DFT results

According to r2SCAN+U, trigonal lithium aluminum vanadium fluoride (LiAlVF6) in #163 has a mass per unit volume of 3.54 g/cm^3 and a formation energy with respect to competing phases of -13 meV atom⁻¹.